Simulation summary

We ran r2SCAN + SOC on silver zinc fluoride (AgZnF$_{6}$) [#148] and found that its MAE per unit volume is 0.33 MJ/m³ and its magnetocrystalline anisotropy (MCA) is 0.21 meV per magnetic atom.

When scandium copper germanide (ScCu$_{2}$Ge$_{2}$) [#139] is calculated with DFT (r2SCAN), the 4p orbital population per Ge atom (occupied states) is 3.4 and the Ge 4p-band center vs. E$_{F}$ (occupied states) is -3.88 eV.

When BaLa2Zn6 [P6/mmm] is calculated with DFT (r2SCAN), the plasma energy ħω_p is 3.48 eV, the root mean square (RMS) electron velocity on the Fermi surface is 3.49 ×10⁵ m/s, the ρ$_{0λ}$ product is 16.1 ×10⁻¹⁶ Ω m², the ħω_p,min is 3.22 eV, the Drude plasma energy (maximum over directions) is 3.95 eV and the product of resistivity and electron mean free path along the most favourable axis is 12.1 ×10⁻¹⁶ Ω m².

We ran r2SCAN+rVV10 on C4H8ClCuOS [P21/c] and found that its m$_{h}$* (DOS) is 17 m0, its 300 K effective density of valence-band states N$_{V}$ is 1.8e+21 cm⁻³ and its energy separation ΔE to the next valence band is 0.00 eV.

We ran DFT (r2SCAN) on AsCa$_{2}$O$_{12}$W$_{2}$Y [#88] and found that its energy separation ΔE to the next valence band is 0.00 eV.

We ran r2SCAN shifted to the HSE06 gap on Sr2Cu2S3 [C2/m] and found that its calculated absorption onset relative to the band gap is 0.53 eV, its energy at which direct absorption first reaches 10 per micrometre is 3.00 eV, its direct contribution to the absorption coefficient at 589 nm is 0.00 per μm and its theoretical maximum power conversion efficiency of a 0.5 μm thick solar cell from direct absorption is 10.7 %.

We ran DFT (r2SCAN) on lanthanum copper silicide (LaCu$_{9}$Si$_{4}$) [#140] and found that its plasma energy ħω_p is 2.95 eV, its root mean square (RMS) electron velocity on the Fermi surface is 4.68 ×10⁵ m/s, its ρ$_{0λ}$ product is 28.2 ×10⁻¹⁶ Ω m², its ħω_p,min is 2.61 eV, its Drude plasma energy (maximum over directions) is 3.10 eV and its product of resistivity and electron mean free path along the most favourable axis is 25.5 ×10⁻¹⁶ Ω m².

We ran r2SCAN+rVV10 on barium tin bismuth antimonide (Ba$_{2}$SnBiSb) [#59] and found that its ρλ along the worst axis is 79.7 ×10⁻¹⁶ Ω m².

We ran r2SCAN + SOC on potassium calcium thorium selenide (K$_{2}$CaThSe$_{4}$) [#10] and found that its valence-band spin-orbit splitting Δ$_{SO}$ is 0.30 eV, its spin-orbit-induced spin splitting in the valence band is 0.00 meV, its valence-band spin-splitting strength α$_{v}$ is 0.00 eV Å, its conduction-band spin splitting is 0.00 meV and its conduction-band spin-splitting coefficient α is 0.00 eV Å.

When the 99Ru Mössbauer spectrum of Ni2Ru2Rh7 [P-1] is calculated with DFT (r2SCAN), the Ru Mössbauer isomer shift with respect to ruthenium metal is -0.01 mm/s, the Mössbauer quadrupole coupling of ruthenium is 0.10 mm/s, the main component V$_{zz}$ of the EFG tensor at Ru is 1.30 ×10²¹ V/m² and the ruthenium electric field gradient (EFG) asymmetry parameter is 0.65.

When La2PdPt3Ga4 [P-4m2] is calculated with DFT (r2SCAN), the real permittivity ε′ at 633 nm is -6.6 and the optical dielectric constant (imaginary part, 633 nm) is 13.

We ran r2SCAN+rVV10 on STeZr [#12] and found that its bulk modulus is 30 GPa.

When barium lead sulfide (BaPb$_{2}$S$_{3}$) [#71] is calculated with r2SCAN shifted to the HSE06 gap + SOC, the n(0) is 3.12, the high-frequency relative permittivity is 9.71, the refractive index at 589 nm is 3.73, the zero-frequency electronic birefringence Δn(0) is 0.265, the birefringence Δn at 589 nm is 0.444 and the energy at which direct absorption first reaches 1 per micrometre is 1.55 eV.

We ran DFT (r2SCAN) on magnesium zinc antimonide (Mg$_{2}$ZnSb$_{2}$) [#156] and found that its B/G ratio is 2.36, its speed of longitudinal sound waves is 3.99 km/s, its transverse acoustic velocity is 2.08 km/s, its average speed of sound is 2.32 km/s, its Debye temperature (Θ$_{D}$) is 237 K and its theoretical minimum κ$_{L}$ is 0.53 W/mK.

When Cd4Li3RbF12 [Im-3] is calculated with DFT (r2SCAN), the conduction-band density-of-states effective mass is 0.53 m0, the N$_{c}$ at 300 K is 9.7e+18 cm⁻³, the ΔE to next CB is 3.49 eV, the hole effective mass m$_{h}$* is 2.2 m0, the m$_{h}$* (DOS) is 5.3 m0 and the 300 K effective density of valence-band states N$_{V}$ is 3.1e+20 cm⁻³.

When calcium rhodium arsenide (Ca$_{3}$Rh$_{6}$As$_{5}$) [#59] is calculated with DFT (r2SCAN), the density of electronic states at ε$_{F}$ is 0.55 per eV per atom.